DFT results

The band of the O-H stretch of OH bonded to Si (2 modes per cell) at the reacting site before the step O-H* + SiPh(OMe)3 → O-SiPh(OMe)2* + MeOH on amorphous SiO2 surface model (OH coverage = 4.1 nm⁻²) (computational cell 1.5 nm² in area) was studied in PBEsol (remark: not checked against measurements; one small patch, and a learned potential made the glass; rough, from few k-points), where its per-cell infrared absorption intensity summed over x and y in the surface plane equals 160 km/mol. The band of the umbrella of CH3 bonded to Si (one mode per cell) at the reacting site after the step SiH3CH3(g) → SiH2CH3* + H* (at two bonded surface atoms (bare Si and bare Si)) on otherwise H-terminated Si(110) (computational cell 1.3 nm² in area) was studied in PBEsol (remark: not checked against measurements; the product may have lower forms), where its out-of-plane IR intensity per cell equals 4.0 km/mol.